With r2SCAN+rVV10, we obtain for C₃H₅BrCuN₃S (P2₁/c, No. 14) a bulk over shear modulus of 2.60, a longitudinal sound speed of 3.12 km/s, a transverse sound speed of 1.57 km/s, a mean sound speed of 1.76 km/s, a Debye temperature of 228 K and a minimum lattice thermal conductivity of 0.66 W/(m K).

With r2SCAN, we obtain for RuRh3Pt4 (C2/m) a states at the Fermi level per eV per atom of its element (Ru 4d) of 1.65, a states at the Fermi level per eV per atom of its element (Rh 4d) of 1.54 and a states at the Fermi level per eV per atom of its element (Pt 5d) of 1.25.

With r2SCAN, we obtain for Ca2Mg3Au4 (P21/c) a field gradient Vzz (Ca) of 0.69 ×10²¹ V/m², a field gradient's asymmetry (Ca) of 0.90, a quadrupole coupling size (Ca) of 0.684 MHz and a highest NQR line (Ca) of 0.134 MHz.

Calculations on BaNa₂As₄ (C2/c, No. 15) with r2SCAN+rVV10 yield a quadrupole coupling size (Ba) of 53.3 MHz and a highest NQR line (Ba) of 30.3 MHz.

Calculations on C5H8N2O3 (P21) with r2SCAN+rVV10 shifted to the HSE06 gap yield a refractive index at 589 nm (at 42° from c) of 1.53, a refractive index at 589 nm (at 42° from a) of 1.65 and a refractive index at 589 nm (along b) of 1.80.

With r2SCAN, we obtain for NaCuPaSe4 (P21/m) a states at the Fermi level of 0.12 per eV per atom.

With r2SCAN, we obtain for V₂CuSe₄ (Pm, No. 6) a magnetisation of 0.26 T and a spin polarisation at Fermi level of 73 %.

With r2SCAN, we obtain for Cd₂Li₁₄O₉ (P3̄, No. 147) an electrons per atom (filled shells, Cd 4d) of 10, a band centre from the valence band top (filled shells, Cd 4d) of -6.67 eV, an electrons per atom (filled shells, O 2p) of 5.4 and a band centre from the valence band top (filled shells, O 2p) of -1.31 eV.

Calculations on LaNi6Si4 (P-6m2) with r2SCAN yield an elastic constant (C11) of 270 GPa, an elastic constant (C12) of 138 GPa, an elastic constant (C13) of 118 GPa, an elastic constant (C33) of 286 GPa and an elastic constant (C44) of 79.8 GPa.

Calculations on IrMn₃Hf₂ (R3̄m, No. 166) with r2SCAN yield a volume of 16 Å³ per atom.

With r2SCAN+rVV10, we obtain for Cu₂Y₅Te₂ (Cmce, No. 64) a states at the Fermi level of 0.67 per eV per atom.

Calculations on Sr2CmRuO6 (P21/c) with r2SCAN yield a calculated least direct gap of 0.55 eV.

With r2SCAN, we obtain for AlGa₄Au₃Sr₂ (P4̄m2, No. 115) a permittivity at 633 nm (ε1) of -5.2 and a permittivity at 633 nm (ε2) of 19.

With r2SCAN+rVV10, we obtain for K2AuAsS4 (P21/m) an energy above hull of 0.0 meV/atom, a cohesive energy of 3.38 eV/atom, a density of 3.79 g/cm³ and a formation energy with spin-orbit coupling of -0.749 eV/atom.

Calculations on SnAu₁₀Sr (Pmmm, No. 47) with r2SCAN yield a colour CIELAB (L*) of 80, a colour CIELAB (a*) of 4, a colour CIELAB (b*) of 6 and a colour CIELAB (C*) of 7.

With r2SCAN, we obtain for AlGa₃Rh₂Sc₂ (Cm, No. 8) an interband ε2 (0.5 eV) of 55, an interband ε2 (0.75 eV) of 43, an interband ε2 (1 eV) of 26, an interband ε2 (1.25 eV) of 19, an interband ε2 (1.5 eV) of 21 and an interband ε2 (2 eV) of 15.